Calculated properties

According to harmonic transition-state theory on rev-vdW-DF2, the reaction Ir(MeCp)(chd)* + O* → Ir(chd)* + cyclo[C(CH3)(O)CHCHCHCH]* on Ir(211) (chd: 1,3-cyclohexadiene) (remark: this method missed its lab check on barriers; an adsorbate's ring lies on the surface, and has nearly left its metal; the saddle is only one stage's, and another may be higher; a much lower path may exist; DFT didn't follow the whole path) has a log10(kf/s⁻¹) at 200 °C, per site at unit coverages of -28.1, a log10(kf/s⁻¹) at 300 °C, per site at unit coverages of -20.8 and a log10(kf/s⁻¹) at 400 °C, per site at unit coverages of -15.6.

At the harmonic transition-state theory on RPBE//rev-vdW-DF2 level, the reaction cyclo[CH2CH2CH2CHCHCH]* → chd* + H* on Rh(100) (chd: 1,3-cyclohexadiene) shows a log10(k1/s⁻¹), forward step, T = 200 °C of 9.0, a log10(k1/s⁻¹), forward step, T = 300 °C of 9.7, a log10(k1/s⁻¹), forward step, T = 400 °C of 10.2 and a log10 of the reverse rate constant in s⁻¹ at 300 °C, per site at unit coverages of 7.4.